Calculated properties

| formula | symmetry | case | theory | magnetization M [Bohr magnetons per atom] |
|---|---|---|---|---|
| Ca2Co3Au | R-3m | +2% biaxial strain in the (10-10) plane, other dimensions held | r²SCAN | 0.68 |